- SbSeCl [P6_3mc], Br incorporated on the Se sublattice, 1 in 18: PET-OMat-S+D3(BJ) (machine-learned potential) ΔE_sub -0.5 eV
- Ge2Si3 [I41], Ga substituting for Si (next to 1 Ge and 3 Si), 1 in 24: HSE (remark: doubtful) ΔE_sub 0.8 eV
- Hf3Te2 [I4/mmm], vanadium incorporated on the Hf sublattice (10-fold site), 1 in 15: r2SCAN+D3(BJ) ΔE_sub 0.8 eV
- CaCuF5 [C2/c], Y incorporated on the Ca sublattice, 1 in 4: N12 (remark: not the ground state; doubtful: it includes the strain energy of another functional's geometry) ΔE_sub -4.6 eV
- SrCa2Zn9 [C2/m], Mg substituting for Zn (site 3 of 3), 1 in 27: HSE ΔE_sub 0.2 eV
- SrMgZnGa2 [I-4m2], Li incorporated on the Ga sublattice, 1 in 10: GGA-PBEsol ΔE_sub 1.0 eV
- Mg2Hf2Pt3 [R3m], Pb substituting for Mg (13-fold site), 1 in 8: r²SCAN ΔE_sub 1.6 eV
- ordered LaZn2Sn0.5Ge1.5 [C222], In incorporated on the Ge sublattice (4-fold site), 1 in 9: r²SCAN (remark: doubtful: it includes the strain energy of another functional's geometry) ΔE_sub -0.2 eV